Computed values

r2SCAN ΔSCF predicts that the Sn_{Si}–V_{Si} complex in alpha-quartz silicon(IV) oxide (charge 0, atom: O with 2 O at 1.44 to 1.48 Å, part of the defect) (remark: such values missed their lab check) has an initial-state part of the O 1s shift (relative to the perfect crystal) of 5.00 eV.
PBEsol ΔSCF on HSE06 geometries predicts that an O atom (bonded to 2 Si at 1.62 to 1.64 Å with an angle of 135°; 5.5 Å from the defect's centre; 3.7 Å into the amorphous SiO2 from the interface) at an O vacancy (charge -1; spin moment 1 μB; 0.5 Å into the monoclinic HfO2 from the interface) in a stack of monoclinic HfO2(001) slab supported on non-crystalline SiO2 (remark: atoms' shifts narrowly missed their lab check; one small model of the interface; includes this model's interface dipole) has an initial-state part of the O 1s shift (relative to the mean line inside the monoclinic HfO2 without the defect) of -0.23 eV and a final-state (screening) part of the O 1s shift (relative to the mean line inside the monoclinic HfO2 without the defect) of 1.52 eV.
PBEsol ΔSCF on HSE06 geometries gives an O atom (bonded to 2 Si at 1.62 to 1.64 Å with an angle of 123°; 0.4 Å from the defect's centre; 1.4 Å into the amorphous Si4O5N2 from the interface) at an N vacancy (charge 0; spin moment 1 μB; 1.0 Å into the amorphous Si4O5N2 from the interface) in a stack of Si4O5N2 on Si(001) (remark: atoms' shifts narrowly missed their lab check; one small model of the interface; atoms move off their sites) an initial-state part of the O 1s shift (relative to the same atom without the defect) of 0.09 eV and a final-state (screening) part of the O 1s shift (relative to the same atom without the defect) of 0.76 eV.
r2SCAN ΔSCF on r2SCAN+rVV10 geometries gives a surface O atom (bonded to Mo of the adsorbate; accepting an H bond from O; 1.4 Å above the adsorbate-free surface's top heavy atom) beside the adsorbed product of the step O-H* + MoF6 → O-MoF5* + HF on hydroxylated (-111) surface of monoclinic HfO2 with 2.3 terminal and 2.3 bridging OH groups per nm² (coverage 0.76 per nm²) (remark: its lab check passed, but had no case like this; the product may have lower forms) an initial-state part of the O 1s shift (relative to the substrate's own line) of 1.80 eV.
r2SCAN ΔSCF on r2SCAN+rVV10 geometries gives a surface O atom (bonded to H and Zn, and to W of the adsorbate; 0.8 Å above the adsorbate-free surface's top heavy atom) beside the adsorbed product of the step O-H* + WF6 → O-WF5* + HF on hydroxylated wurtzite ZnO(0001), with 5.6 bridging OH per nm² (coverage 0.92 per nm²) (remark: its lab check passed, but had no case like this; the slab has an unscreened polarization field; the slab's own field lowers the top's lines by roughly 0.2 eV against the substrate's; the product may have lower forms) an initial-state part of the O 1s shift (relative to the substrate's own line) of 0.18 eV.
r2SCAN ΔSCF on r2SCAN+rVV10 geometries predicts that an O atom (bonded to C, and to Mg of the surface; accepting an H bond from O) of intact adsorbed acetylacetone (enol) on clean (100)-oriented MgO surface (coverage 0.71 per nm²) (remark: at best metastable, as a reacted form is lower) has an initial-state part of the O 1s shift (relative to the substrate's own line) of 3.01 eV.
r2SCAN ΔSCF on r2SCAN+rVV10 geometries predicts that a surface O atom (bonded to H and 3 La; 0.4 Å above the adsorbate-free surface's top heavy atom) beside reacted acetic acid (split into C2H3O2 (on La) and H (on O)) on bare h-La2O3(0001) (coverage 0.83 per nm²) (remark: its lab check passed, but had no case like this; the substrate's O line converged slowly; other products may be lower) has an initial-state part of the O 1s shift (relative to the substrate's own line) of 1.41 eV.
r2SCAN ΔSCF on r2SCAN+rVV10 geometries gives a surface O atom (bonded to In, and to Mo of the adsorbate; 0.8 Å above the adsorbate-free surface's top heavy atom) beside the adsorbed product of the step O-H* + MoO2Cl2 → O-MoO2Cl* + HCl on surface-hydroxylated bixbyite-structured In2O3(111) bearing 3.4 bridge-bonded OH per nm² (coverage 0.56 per nm²) (remark: its lab check passed, but had no case like this; the product may have lower forms) an initial-state part of the O 1s shift (relative to the substrate's own line) of 1.88 eV.
r2SCAN ΔSCF on r2SCAN+rVV10 geometries predicts that a surface O atom (bonded to 2 Al, and to Mo of the adsorbate; 0.4 Å above the adsorbate-free surface's top heavy atom) beside reacted MoF6 (split into F4Mo (on Al and O) and 2 × F (on Al)) on pristine (0001) facet of α-phase Al2O3 (coverage 0.73 per nm²) (remark: its lab check passed, but had no case like this; other products may be lower) has an initial-state part of the O 1s shift (relative to the substrate's own line) of 2.70 eV.
PBEsol ΔSCF on HSE06 geometries gives an O atom (bonded to 1 Al at 1.84 Å and 2 Hf at 2.08 to 2.12 Å; 2.8 Å from the defect's centre; 1.7 Å into the amorphous HfO2 from the interface) at an O vacancy (charge +1; spin moment 1 μB; 3.1 Å into the amorphous HfO2 from the interface) in a stack of amorphous Al2O3 with an amorphous HfO2 overlayer (remark: atoms' shifts narrowly missed their lab check; one small model of the interface) an initial-state part of the O 1s shift (relative to the same atom without the defect) of 0.36 eV and a final-state (screening) part of the O 1s shift (relative to the same atom without the defect) of -0.12 eV.
r2SCAN ΔSCF on r2SCAN+rVV10 geometries predicts that an O atom (in CHO2; bonded to C) of reacted HCOOH (split into CHO2 (on Si) and H (on Si)) on bare Si(100), with buckled dimers (p(2×2)) (coverage 0.85 per nm²) (remark: not checked against measurements; other products may be lower) has an initial-state part of the O 1s shift (relative to O bonded to C in gaseous HCOOH) of 0.42 eV.
r2SCAN ΔSCF on r2SCAN+rVV10 geometries predicts that an O atom (in HO2; bonded to H and O, and to Zr of the surface) of reacted H2O2 (split into HO2 (on Zr) and H (on O)) on clean monoclinic ZrO2(-111) surface (coverage 0.75 per nm²) (remark: not checked against measurements; other products may be lower) has an initial-state part of the O 1s shift (relative to O bonded to H and O in gaseous H2O2) of 0.67 eV.
r2SCAN ΔSCF on r2SCAN+rVV10 geometries predicts that an O atom (bonded to O, and to Si of the surface; one of 2 alike) of intact adsorbed O3 on Si0.5Ge0.5(100)-(2×1) with the dangling bond of every dimer atom saturated by one H (coverage 0.82 per nm²) (remark: not checked against measurements; one random arrangement of the alloy; at best metastable, as a reacted form is lower; a bond of the surface opens) has an initial-state part of the O 1s shift (relative to O bonded to O in gaseous O3) of -1.68 eV.
r2SCAN ΔSCF on r2SCAN+rVV10 geometries gives an O atom (bonded to Mo) of intact adsorbed MoO2Cl2 on pristine surface of amorphous InGaZnO4 (coverage 0.86 per nm²) (remark: its lab check passed, but had no case like this; one small patch, and a learned potential made the glass; partly dissociated, with a bond stretched by over 18%; at best metastable, as a reacted form is lower) an initial-state part of the O 1s shift (relative to the substrate's own line) of 1.51 eV.
PBEsol ΔSCF on HSE06 geometries gives an O atom (bonded to 2 Si at 1.62 to 1.66 Å with an angle of 142°; 3.3 Å from the defect's centre; 0.9 Å into the amorphous SiO2 from the interface) at a Si dangling bond (backed by three Si, a centre of the Pb family) (charge 0; spin moment 1 μB; 0.8 Å into the Si from the interface) in a stack of SiO2 on Si(110) (remark: atoms' shifts narrowly missed their lab check; one small model of the interface) an initial-state part of the O 1s shift (relative to the same atom without the defect) of 0.00 eV and a final-state (screening) part of the O 1s shift (relative to the same atom without the defect) of -0.01 eV.
PBEsol ΔSCF on HSE06 geometries predicts that an O atom (bonded to 2 Si at 1.60 to 1.64 Å with an angle of 152°; 3.3 Å from the defect's centre; 1.0 Å into the amorphous SiO2 from the Si/SiO2 interface at the channel's upper face) at a Si dangling bond (backed by three Si) (charge 0; spin moment 1 μB; 0.7 Å into the Si from the Si/SiO2 interface at the channel's upper face) in a stack of Al-doped HfO2/SiO2 on Si(001) (remark: atoms' shifts narrowly missed their lab check; one small model of the interface) has an initial-state part of the O 1s shift (relative to the mean line inside the amorphous SiO2 on the channel's upper face without the defect) of 0.02 eV and a final-state (screening) part of the O 1s shift (relative to the mean line inside the amorphous SiO2 on the channel's upper face without the defect) of -0.72 eV.
PBEsol ΔSCF on HSE06 geometries predicts that an O atom (bonded to 2 Si at 1.62 to 1.63 Å with an angle of 147°; 3.2 Å from the defect's centre; 3.8 Å into the amorphous SiO2 from the interface at the Si face (0001) of 4H-SiC) at a Si dangling bond (backed by three O) (charge 0; spin moment 1 μB; 4.6 Å into the amorphous SiO2 from the interface at the Si face (0001) of 4H-SiC) in a stack of SiO2 on the polar faces of 4H-SiC (remark: atoms' shifts narrowly missed their lab check; one small model of the interface) has an initial-state part of the O 1s shift (relative to the mean line inside the amorphous SiO2 without the defect) of -0.03 eV and a final-state (screening) part of the O 1s shift (relative to the mean line inside the amorphous SiO2 without the defect) of -0.14 eV.
r2SCAN ΔSCF on r2SCAN+rVV10 geometries gives an O atom (in ClMoO2; bonded to Mo, and to Y of the surface) of reacted MoO2Cl2 (split into ClMoO2 (on O and Y) and Cl (on Y)) on bare (111) surface of cubic bixbyite Y2O3 (coverage 0.52 per nm²) (remark: not checked against measurements; other products may be lower) an initial-state part of the O 1s shift (relative to O bonded to Mo in gaseous MoO2Cl2) of -2.07 eV.
PBEsol ΔSCF on HSE06 geometries gives an O atom (bonded to 2 Ga at 1.81 to 1.82 Å with an angle of 112°; 1.8 Å from the defect's centre; 3.9 Å into the amorphous InGaZnO4 from the interface) at a Ga vacancy with added H (charge +1; spin moment 1 μB; 2.8 Å into the amorphous InGaZnO4 from the interface) in a stack of amorphous InGaZnO4 with an amorphous SiO2 overlayer (remark: atoms' shifts narrowly missed their lab check; one small model of the interface; includes a wider rearrangement of the stack) an initial-state part of the O 1s shift (relative to the mean line inside the amorphous InGaZnO4 without the defect) of -0.49 eV and a final-state (screening) part of the O 1s shift (relative to the mean line inside the amorphous InGaZnO4 without the defect) of 0.18 eV.